First-principles data

With EAM (force field), we obtain for Ni6PdW in P4/mmm a lowest optical-branch frequency at the BZ center (negative for an imaginary mode) of 115.0 cm^-1. With PET-OMAD-S+D3(BJ) (machine-learned potential), we obtain for Ag2GeSTe2 in Cmc21 a lowest optical-branch frequency at the BZ center (negative for an imaginary mode) of 25.52 cm^-1. With PET-MAD-S 1.6 (machine-learned potential), we obtain for Zr3Nb2C4 in C2/m a lowest optical-branch frequency at the BZ center (negative for an imaginary mode) of 154.9 cm^-1. Calculations on GaTa2Si in P6_3/mmc with PET-OMat-S (machine-learned potential) yield a lowest optical-branch frequency at the BZ center (negative for an imaginary mode) of 78.48 cm^-1. Calculations on BiMnLi in P4/nmm with r2SCAN (remark: not the ground state) yield a lowest optical-branch frequency at the BZ center (negative for an imaginary mode) of 48.12 cm^-1. With HSE06+D3, we obtain for CCl3F3Si in C2/m a lowest optical-branch frequency at the BZ center (negative for an imaginary mode) of 18.23 cm^-1. With SevenNet-0 (machine-learned potential), we obtain for ZnSiO3 in R3c a lowest optical-branch frequency at the BZ center (negative for an imaginary mode) of 105.0 cm^-1. With PET-OMat-S (machine-learned potential), we obtain for MoFeGaC in P-3m1 a lowest optical-branch frequency at the BZ center (negative for an imaginary mode) of 74.40 cm^-1. With EAM (force field), we obtain for W3Zr in Immm a lowest optical-branch frequency at the BZ center (negative for an imaginary mode) of 111.2 cm^-1. Calculations on AlAg2Ti3 in P4/mmm with EAM (force field) yield a lowest optical-branch frequency at the BZ center (negative for an imaginary mode) of 55.93 cm^-1. With GFN1-xTB (tight binding), we obtain for ZrPd8 in I4/mmm a lowest optical-branch frequency at the BZ center (negative for an imaginary mode) of 98.23 cm^-1. With HSE06, we obtain for Ni3CuInBi in P-6m2 a lowest optical-branch frequency at the BZ center (negative for an imaginary mode) of -36.68 cm^-1. With r2SCAN, we obtain for GaCuPd2 in P4/mmm (+1.6% isotropic strain within the (001) plane) (remark: doubtful) a lowest optical-branch frequency at the BZ center (negative for an imaginary mode) of 99.93 cm^-1. Calculations on NaLi5Se6 in R32 with SevenNet-0 (machine-learned potential) yield a lowest optical-branch frequency at the BZ center (negative for an imaginary mode) of 50.39 cm^-1. With r2SCAN, we obtain for MnCoY in Pmma a lowest optical-branch frequency at the BZ center (negative for an imaginary mode) of 95.86 cm^-1. Calculations on NiTiC2 in P4/nmm with HSE06 yield a lowest optical-branch frequency at the BZ center (negative for an imaginary mode) of -79.45 cm^-1. With AM05, we obtain for LiInO2 in P6_3/mmc a lowest optical-branch frequency at the BZ center (negative for an imaginary mode) of -120.5 cm^-1. Calculations on HfCo4Ge6 in I-42m with MACE-MPA-0 (machine-learned potential) yield a lowest optical-branch frequency at the BZ center (negative for an imaginary mode) of 59.28 cm^-1. Calculations on GaAlZnSe2Te2 in C2 with PBEsol yield a lowest optical-branch frequency at the BZ center (negative for an imaginary mode) of 63.97 cm^-1, an average high-frequency dielectric constant of 8.638 and a n_∞ (orientational average) of 2.939. Calculations on Pt8GaGe2 in Immm with PBEsol yield a lowest optical-branch frequency at the BZ center (negative for an imaginary mode) of 52.77 cm^-1. With PBEsol, we obtain for Fe3CoPt2 in C2/m a lowest optical-branch frequency at the BZ center (negative for an imaginary mode) of 92.98 cm^-1. Calculations on Cd2AgMgTe4 in Ama2 with PET-MAD-S 1.6 (machine-learned potential) yield a lowest optical-branch frequency at the BZ center (negative for an imaginary mode) of 27.00 cm^-1. Calculations on Li2ZnTi3O8 in P213 (-1.6% biaxial strain in the (001) plane) with PBEsol yield a lowest optical-branch frequency at the BZ center (negative for an imaginary mode) of 95.36 cm^-1, an average high-frequency dielectric constant of 5.016 and a n_∞ (orientational average) of 2.240. Calculations on PtCd2O4 in Cmmm with r2SCAN yield a lowest optical-branch frequency at the BZ center (negative for an imaginary mode) of 71.50 cm^-1. Calculations on La2Rh4PdAs3 in P-4m2 with MACE-MPA-0 (machine-learned potential) yield a lowest optical-branch frequency at the BZ center (negative for an imaginary mode) of -36.68 cm^-1. With BEEF-vdW, we obtain for BiPOS2 in P4/nmm a lowest optical-branch frequency at the BZ center (negative for an imaginary mode) of -402.5 cm^-1. With MACE-MPA-0 (machine-learned potential), we obtain for Co2Rh2Ru3 in C2/m a lowest optical-branch frequency at the BZ center (negative for an imaginary mode) of 111.8 cm^-1. With PET-OMat-S (machine-learned potential), we obtain for MgRh6Pd in C2/m a lowest optical-branch frequency at the BZ center (negative for an imaginary mode) of 118.7 cm^-1. Calculations on LiNiLa2Si4 in Amm2 with PET-OMat-S (machine-learned potential) yield a lowest optical-branch frequency at the BZ center (negative for an imaginary mode) of -81.67 cm^-1. With PET-OMAD-S (machine-learned potential), we obtain for SnNb4C3 in P6_3/mmc a lowest optical-branch frequency at the BZ center (negative for an imaginary mode) of 43.51 cm^-1. Calculations on InCoFe in I4mm with PBEsol yield a lowest optical-branch frequency at the BZ center (negative for an imaginary mode) of 154.6 cm^-1. With PBEsol, we obtain for RbVP2O8 in C2/m a lowest optical-branch frequency at the BZ center (negative for an imaginary mode) of -43.26 cm^-1.